Cr(110) coating on N-terminated TaN(0001) (tungsten carbide structure)
functional: r2SCAN+rVV10
work of separation: 5.60 J m⁻²
work of adhesion (limited to the metal's work of cohesion): 5.60 J m⁻²
contact angle: 38.1 deg
interfacial separation: 1.34 angstrom

Zn0.0625Cd0.9375Te/Cd0.8125Mg0.1875Te heterojunction, coherently strained to (001)-oriented CdTe
functional: HSE06+SOC
conduction band offset E_c(Cd0.8125Mg0.1875Te) − E_c(Zn0.0625Cd0.9375Te): 0.152 eV
valence band offset E_v(Zn0.0625Cd0.9375Te) − E_v(Cd0.8125Mg0.1875Te): 0.135 eV
computed bandgap of Zn0.0625Cd0.9375Te: 1.27 eV
computed bandgap of Cd0.8125Mg0.1875Te: 1.55 eV